HSE06 gives Y$_2$Sc$_6$C in Fm-3m (on the lattice of Y2Sc6O) an average DOS within approximately ±0.2 eV of the Fermi level of 1.097 states/eV per atom.

OFR2 predicts that La$_2$Au$_3$Ga in Pmm2 has an average DOS within approximately ±0.2 eV of the Fermi level of 0.625 states/eV per atom.

MVS gives IrAgCu$_2$ in P4/mmm (at 2.5 GPa) an average DOS within approximately ±0.2 eV of the Fermi level of 0.816 states/eV per atom and an average v$_F$ of 3.736 10⁵ m/s.

HSE06 predicts that HfCoNiSi$_3$ in R3m (+0.5% biaxial strain in the (0001) plane) has an average DOS within approximately ±0.2 eV of the Fermi level of 0.260 states/eV per atom, a strain energy per atom of 0.611 meV/atom and an average in-plane stress (tensile positive) of 1.440 GPa.

r2SCAN gives BaCu$_2$Al in R-3m an average DOS within approximately ±0.2 eV of the Fermi level of 0.495 states/eV per atom and an average v$_F$ of 5.970 10⁵ m/s.

WC gives Ti$_3$NbAl$_2$N$_2$ in P3m1 an average DOS within approximately ±0.2 eV of the Fermi level of 0.464 states/eV per atom.

r2SCAN gives NiAuCd$_2$ in R3m an average DOS within approximately ±0.2 eV of the Fermi level of 0.543 states/eV per atom and an average v$_F$ of 5.543 10⁵ m/s.

LDA gives Mn$_4$Pd$_3$Fe in P4/mmm an average DOS within approximately ±0.2 eV of the Fermi level of 0.820 states/eV per atom, a spin polarisation near the Fermi level of -30.66 % and a max. atomic spin moment m$_s$ of 3.869 μB.

PBEsol gives TaWSi$_2$ in Pm (on the lattice of TaWAl2) an average DOS within approximately ±0.2 eV of the Fermi level of 0.606 states/eV per atom, an average v$_F$ of 3.637 10⁵ m/s, a Drude plasma energy ħω_p averaged over directions of 4.394 eV and an orientation-averaged ρλ product of 11.92 10⁻¹⁶ Ω m².

PBEsol gives Ta$_3$Mo$_5$ in Im-3m an average DOS within approximately ±0.2 eV of the Fermi level of 0.497 states/eV per atom, a VRH shear modulus G of 101.0 GPa, a Young's modulus E in the Hill approximation of 267.8 GPa, a c$_{11}$ of 443.1 GPa, a c$_{12}$ of 162.6 GPa and a c$_{44}$ of 80.89 GPa.

r2SCAN gives CaFe2Al3 in P4/mmm (+3.38% shear strain between [110] and [001]) an average DOS within approximately ±0.2 eV of the Fermi level of 0.498 states/eV per atom, a spin polarisation near the Fermi level of -31.10 %, a max. atomic spin moment m$_s$ of 2.429 μB, a strain energy per atom of 3.231 meV/atom and a shear stress of 2.028 GPa.

r2SCAN predicts that Ta$_4$CN in C2/m has an average DOS within approximately ±0.2 eV of the Fermi level of 0.381 states/eV per atom.

AM05 gives Ta$_4$FeCo in I422 (+4.5% shear strain between [110] and [001]) an average DOS within approximately ±0.2 eV of the Fermi level of 0.985 states/eV per atom, a strain energy per atom of 6.445 meV/atom and a shear stress of 3.078 GPa.

r2SCAN+rVV10 predicts that Rh$_2$In$_3$ in P-3m1 has an average DOS within approximately ±0.2 eV of the Fermi level of 0.609 states/eV per atom.

mBEEF predicts that Ti$_4$RhCu$_3$ in P4mm has an average DOS within approximately ±0.2 eV of the Fermi level of 0.622 states/eV per atom.

vdW-DF predicts that Cu$_6$Zn$_2$N in P4/mmm has an average DOS within approximately ±0.2 eV of the Fermi level of 0.265 states/eV per atom.

WC predicts that HfTi$_3$C$_2$ in Pm has an average DOS within approximately ±0.2 eV of the Fermi level of 0.634 states/eV per atom.

HSEsol gives ZrIr$_2$In in Fm-3m an average DOS within approximately ±0.2 eV of the Fermi level of 0.694 states/eV per atom.

PBEsol gives NiRh$_2$Ga$_3$ in P4/mmm (on the lattice of IrRh2Ga3) an average DOS within approximately ±0.2 eV of the Fermi level of 0.544 states/eV per atom, a Drude plasma energy ħω_p averaged over directions of 4.779 eV, an ω$_p$ (basal plane) of 4.887 eV, a Drude plasma frequency for light polarized along c of 4.556 eV, an orientation-averaged ρλ product of 11.20 10⁻¹⁶ Ω m² and a basal-plane ρλ of 11.38 10⁻¹⁶ Ω m².

r2SCAN gives AuSn$_2$Sb in R-3m (+3% biaxial strain in the (0001) plane, other dimensions held) an average DOS within approximately ±0.2 eV of the Fermi level of 0.435 states/eV per atom, an average v$_F$ of 9.646 10⁵ m/s, a strain energy per atom of 18.25 meV/atom and an average in-plane stress (tensile positive) of 3.604 GPa.

PBEsol predicts that PtGe$_2$ in Pnnm (+3.6% uniaxial strain along [001], other dimensions held) has an average DOS within approximately ±0.2 eV of the Fermi level of 0.405 states/eV per atom, a strain energy per atom of 9.026 meV/atom and a σ (uniaxial, tension positive) of 4.011 GPa.

PBEsol gives Ti$_2$SnN in R-3m an average DOS within approximately ±0.2 eV of the Fermi level of 0.706 states/eV per atom, an average v$_F$ of 3.819 10⁵ m/s, a VRH shear modulus G of 61.49 GPa, a Young's modulus E in the Hill approximation of 161.7 GPa, a c$_{11}$ of 248.3 GPa and a c$_{12}$ of 96.78 GPa.

HSEsol gives ZrCuIn in F-43m an average DOS within approximately ±0.2 eV of the Fermi level of 0.125 states/eV per atom, a VRH shear modulus G of 64.86 GPa, a Young's modulus E in the Hill approximation of 163.9 GPa, a c$_{11}$ of 211.6 GPa, a c$_{12}$ of 67.12 GPa and a c$_{44}$ of 60.36 GPa.

r2SCAN gives TiZnNi$_6$ in Cmmm an average DOS within approximately ±0.2 eV of the Fermi level of 1.222 states/eV per atom.